Simulation summary

With an optimally tuned hybrid (PBE-based), we obtain for 3C-SiC (F-43m) a calculated optimally tuned hybrid-functional separation between the lowest direct gap and the fundamental gap of 3.48 eV, a tuned SR EXX fraction of 24.1 % and a Wannier spread Ω of the orbital used for tuning of 2.04 Å². Calculations on the cesium lanthanum cadmium telluride CsLaCdTe3 (Cmcm, orthorhombic) with an optimally tuned hybrid (PBE-based, with a spin-orbit correction) yield a calculated optimally tuned hybrid-functional separation between the lowest direct gap and the fundamental gap of 0.07 eV. With an optimally tuned hybrid (PBE-based, with a spin-orbit correction), we obtain for the cadmium gallium tin oxide CdGa2SnO6 (R3, rhombohedral) a calculated optimally tuned hybrid-functional separation between the lowest direct gap and the fundamental gap of 0.06 eV. With an optimally tuned hybrid (PBE-based, with a spin-orbit correction), we obtain for CaIrO3-type MgGeO3 a calculated optimally tuned hybrid-functional separation between the lowest direct gap and the fundamental gap of 0.02 eV.